Computed values

Within r²SCAN, monoclinic Os1 Pt7 Ru8 Sc15 V1 [Cm] is found to have a B_0 of 163 GPa. orthorhombic Ce1 Co1 Si1 [Pnma] was studied in r²SCAN, where its B_0 equals 98 GPa. monoclinic N3 Ta1 Ti2 [C2/m] was studied in r²SCAN, where its B_0 equals 310 GPa. Measurements on Y2Si2O7 (P21/c) find a bulk modulus of 112 GPa (γ, ceramic). gamma-Y2Si2O7 was studied in r²SCAN, where its B_0 equals 143 GPa. Within r²SCAN, hexagonal Al3 Fe1 Nb2 [P63/mmc] is found to have a B_0 of 158 GPa. tetragonal Ca1 F4 Rb2 [I4/mmm] was studied in r²SCAN, where its B_0 equals 41 GPa. monoclinic As5 Cd6 Cl5 Si2 [C2] was studied in r²SCAN, where its B_0 equals 32 GPa. Zn2InAsSe2 [Imm2] was studied in r2SCAN+rVV10, where its B_0 equals 63 GPa. cubic Cu6 Ge1 Mo1 S8 [F-43m] was studied in r²SCAN, where its B_0 equals 86 GPa. Within r²SCAN, monoclinic Cu2 Ge3 La6 Ni1 [P21/m] is found to have a B_0 of 54 GPa. orthorhombic Ca1 O6 Sn1 Te1 [Pna21] was studied in r2SCAN+rVV10, where its B_0 equals 145 GPa. Within r²SCAN, Ti7NbN8 [Fm-3m] is found to have a B_0 of 301 GPa.